PET-OMAD-S (machine-learned potential) predicts that the neutral Se vacancy in tetradymite-type Sb2SeTe2 [R-3m] (35-atom supercell, referenced to the pure elements) (remark: doubtful: it includes the strain energy of another functional's geometry) has a formation energy of 1.74 eV.

HSE06@PBE predicts that the (001) face of HfZrO4 (HZO) [P21] (10.4 Å thick layer) has an electron affinity of 1.30 eV.

HSEsol predicts that an atomically thin sheet of SnSSe [P3m1] (2 ML) has an ionization potential of 6.56 eV.

optB88-vdW predicts that the neutral Si vacancy in NiSi (nickel monosilicide) [Pmmn] (Ni-rich case, periodic cell with 32 atoms) (remark: doubtful: it includes the strain energy of another functional's geometry) has a formation energy of -0.05 eV.

PET-MAD-S 1.6 (machine-learned potential) predicts that a Hf substitutional on Ti in TiTaMo2 [Fm-3m] (1 in every 8 substituted) has a substitution energy of 0.19 eV.

DFT-PBE gives the (100) face of Hf5C2N3 [R-3m] (5.6 Å thick layer) a computed band gap of 0.00 eV.

In the lab, AgCl (Fm-3m) shows an ionisation energy of 6 eV (photoemission threshold). DFT-PBEsol gives the (110) face of rock-salt silver chloride (3.8 Å thick layer) an ionization potential of 6.06 eV.

DFT-r2SCAN gives the (001) face of bcc strontium (11.7 Å thick layer) a surface energy of 0.38 J/m2.

DFT-r2SCAN gives Sn2SiGeO8 [Pmmm] a formation energy of -1.97 eV/atom.

DFT-PBE predicts that the (110) face of HfZrCN [P4/mmm] (9.2 Å thick layer) has a mean distance to the nearest neighbour of 2.222 Å, a distance between the film's outermost nuclei of 7.087 Å and a shortest distance between two atoms of 2.125 Å.

DFT (LDA) gives LaY3Al4O12 [Im-3m] (remark: doubtful: it includes the strain energy of another functional's geometry) an energy of mixing from LaAlO3 and YAlO3 in the Pm-3m structure of 2.925 meV/atom.

DFT-PBEsol predicts that the (010) face of B3SbAs2 [Imm2] (15.7 Å thick layer) has a surface energy of 1.70 J/m2.

DFT-PBEsol gives a (010) film of TiSi (about 8 Å thick) a density of states within about 0.2 eV of the Fermi level of 0.851 states/eV per atom.

DFT-PBE gives Co substituting for Mn (site 1 of 2) in Mn4Al11 [P-1] (1 in 8) a computed gap between filled and empty levels of 0.000 eV.

Stillinger-Weber (force field) predicts that the (110) surface of zinc-blende CdSe [F-43m] (6.6 Å film) has a surface energy of 0.78 J/m2.

Measurements on bulk Si3N4 (amorphous) find a band gap of 5.0 eV (approximate value). WC predicts that the (0001) face of β-silicon nitride (4.4 Å thick layer) has a computed band gap of 1.24 eV.